First-principles data

formula	symmetry	case	functional	remark	result
baddeleyite-type HfO$_2$	-	Ti-Zr pair (TiHf–ZrHf), charge +1, spin 1/2, about C1 symmetry, nucleus: O with 1 Zr at 2.03 Å and 2 Hf at 2.07 to 2.15 Å, 2.75 Å from the atom with the most spin	PBEsol on HSE06 geometries	-	¹⁷O Fermi contact term -4.69 MHz; A$_{dip}$(¹⁷O) (A∥ = A$_{iso}$ + 2A_dip) -9.10 MHz; nuclear quadrupole coupling constant of ¹⁷O 1.02 MHz; ∫(ρ↑ − ρ↓) dV over the atom's Voronoi cell 0.058 electrons
alpha-quartz SiO$_2$	-	Sn-Sn pair (SnSi–SnSi), charge -1, spin 1/2, about C1 symmetry, nucleus: O with 1 Si at 1.59 Å and 1 Sn at 1.95 Å, 3.04 Å from the atom with the most spin	r2SCAN on HSE06 geometries	a lower, rearranged state exists; in a test radical the isotropic part was over 25% off the all-electron value	¹⁷O Fermi contact term -20.1 MHz; A$_{dip}$(¹⁷O) (A∥ = A$_{iso}$ + 2A_dip) -2.03 MHz
alpha-Al$_2$O$_3$	-	C-La pair (CAl–LaAl), charge +2, spin 1/2, about C1 symmetry, nucleus: O with 4 Al at 1.85 to 1.98 Å, 4.83 Å from the atom with the most spin	DD-PBE0 on HSE06 geometries	-	¹⁷O Fermi contact term -3.50 MHz; A$_{dip}$(¹⁷O) (A∥ = A$_{iso}$ + 2A_dip) -2.86 MHz; nuclear quadrupole coupling constant of ¹⁷O 2.26 MHz; ∫(ρ↑ − ρ↓) dV over the atom's Voronoi cell 0.015 electrons
HfSiO4	I41/amd	F on O's site next to N on O's site, charge -1, spin 1/2, about Cs symmetry, nucleus: O with 1 Si at 1.64 Å and 2 Hf at 2.07 to 2.34 Å, 2.88 Å from the atom with the most spin, mean of 2 alike	DD-PBE0 on HSE06 geometries	this charge is never the stable one	¹⁷O Fermi contact term -46.4 MHz; A$_{dip}$(¹⁷O) (A∥ = A$_{iso}$ + 2A_dip) -9.25 MHz; nuclear quadrupole coupling constant of ¹⁷O -2.94 MHz; ∫(ρ↑ − ρ↓) dV over the atom's Voronoi cell 0.067 electrons
monoclinic ZrO$_2$	-	N-Si pair (NO–SiZr), charge +2, spin 1/2, on the O site with 3 Zr at a mean 2.09 Å, about C1 symmetry, nucleus: O with 3 Zr at 2.05 to 2.15 Å, 2.69 Å from the atom with the most spin	PBEsol on HSE06 geometries	-	¹⁷O Fermi contact term -2.98 MHz; A$_{dip}$(¹⁷O) (A∥ = A$_{iso}$ + 2A_dip) -2.37 MHz; ∫(ρ↑ − ρ↓) dV over the atom's Voronoi cell 0.014 electrons
cubic Y2O3	Ia-3	Hf on Y's site next to interstitial O, charge 0, spin 1/2, on the Y site with 6 O at a mean 2.28 Å, about C1 symmetry, nucleus: O with 1 Hf at 2.14 Å and 3 Y at 2.22 to 2.34 Å, 2.51 Å from the atom with the most spin	HSE06	this charge is never the stable one	¹⁷O Fermi contact term -3.60 MHz; A$_{dip}$(¹⁷O) (A∥ = A$_{iso}$ + 2A_dip) -3.36 MHz; nuclear quadrupole coupling constant of ¹⁷O -1.84 MHz; η 0.86; ∫(ρ↑ − ρ↓) dV over the atom's Voronoi cell 0.016 electrons; s-projected spin magnetization within the atom's PAW sphere 0.001 electrons
rutile TiO$_2$	P4$_2$/mnm	substitutional Pd impurity at the Ti site (PdTi), charge +1, spin 1/2, about C1 symmetry, nucleus: O with 2 Ti at 1.93 to 1.97 Å and 1 Pd at 1.96 Å, 3.89 Å from the atom with the most spin	DD-PBE0 on HSE06 geometries	a lower, rearranged state exists	¹⁷O Fermi contact term 1.00 MHz; A$_{dip}$(¹⁷O) (A∥ = A$_{iso}$ + 2A_dip) -7.73 MHz; nuclear quadrupole coupling constant of ¹⁷O -6.47 MHz; ∫(ρ↑ − ρ↓) dV over the atom's Voronoi cell 0.027 electrons
HfZrO$_4$ (hafnium zirconium oxide)	Pc	La-Sc pair (LaZr–ScHf), polar orthorhombic phase, Hf and Zr in alternate (001) planes, charge -1, spin 1/2, about C1 symmetry, nucleus: O with 1 O at 2.09 Å, 1 Hf at 2.16 Å, 2 Zr at 2.18 to 2.23 Å and 1 Sc at 2.40 Å, 2.09 Å from the atom with the most spin	DD-PBE0 on HSE06 geometries	this charge is never the stable one	¹⁷O Fermi contact term -71.4 MHz; A$_{dip}$(¹⁷O) (A∥ = A$_{iso}$ + 2A_dip) -63.3 MHz; nuclear quadrupole coupling constant of ¹⁷O -6.01 MHz; ∫(ρ↑ − ρ↓) dV over the atom's Voronoi cell 0.388 electrons
ZnO (zinc oxide)	-	Ag-Mg pair (AgZn–MgZn), charge 0, spin 1/2, about C1 symmetry, nucleus: O with 3 Zn at 1.94 Å and 1 Ag at 2.29 Å, 2.29 Å from the atom with the most spin	HSE06	-	¹⁷O Fermi contact term -11.1 MHz; A$_{dip}$(¹⁷O) (A∥ = A$_{iso}$ + 2A_dip) -10.2 MHz; nuclear quadrupole coupling constant of ¹⁷O 1.06 MHz; η 0.58; ∫(ρ↑ − ρ↓) dV over the atom's Voronoi cell 0.056 electrons; s-projected spin magnetization within the atom's PAW sphere 0.002 electrons
hexagonal La2O3	P-3m1	vanadium (V, which isn't a vacancy) on La's site, charge +1, spin 1/2, about Cs symmetry, nucleus: O with 1 V at 1.86 Å and 3 La at 2.56 to 2.62 Å, 1.86 Å from the atom with the most spin	HSE06	-	¹⁷O Fermi contact term -0.50 MHz; A$_{dip}$(¹⁷O) (A∥ = A$_{iso}$ + 2A_dip) -9.42 MHz; nuclear quadrupole coupling constant of ¹⁷O -1.81 MHz; η 0.88; ∫(ρ↑ − ρ↓) dV over the atom's Voronoi cell 0.042 electrons; p-projected spin magnetization within the atom's PAW sphere 0.024 electrons
MgO	Fm-3m	Na on Mg's site next to a vacancy of Mg, charge +1, spin 2, about C2v symmetry, nucleus: O with 5 Mg at 2.06 to 2.09 Å, 3.04 Å from the atom with the most spin, mean of 2 alike	PBEsol on HSE06 geometries	-	¹⁷O Fermi contact term -3.32 MHz; A$_{dip}$(¹⁷O) (A∥ = A$_{iso}$ + 2A_dip) -5.61 MHz; nuclear quadrupole coupling constant of ¹⁷O -1.82 MHz; ∫(ρ↑ − ρ↓) dV over the atom's Voronoi cell 0.243 electrons
rutile GeO$_2$	-	substitutional Au impurity at the Ge site (AuGe), charge 0, spin 1/2, about C2h symmetry, nucleus: O with 3 Ge at 1.87 to 1.90 Å, 4.47 Å from the atom with the most spin, mean of 4 alike	r2SCAN on HSE06 geometries	in a test radical the isotropic part was over 25% off the all-electron value	¹⁷O Fermi contact term -3.33 MHz; A$_{dip}$(¹⁷O) (A∥ = A$_{iso}$ + 2A_dip) -1.83 MHz
ZrSiO$_4$	I4$_1$/amd	substitutional Al impurity at the Si site (AlSi), charge 0, spin 1/2, about Cs symmetry, nucleus: O with 1 Al at 1.82 Å and 2 Zr at 2.22 to 2.36 Å, with the most spin	HSE06	a lower, rearranged state exists	¹⁷O Fermi contact term -47.1 MHz; A$_{dip}$(¹⁷O) (A∥ = A$_{iso}$ + 2A_dip) -126 MHz; nuclear quadrupole coupling constant of ¹⁷O -14.6 MHz; η 0.17; ∫(ρ↑ − ρ↓) dV over the atom's Voronoi cell 0.853 electrons; s-projected spin magnetization within the atom's PAW sphere 0.012 electrons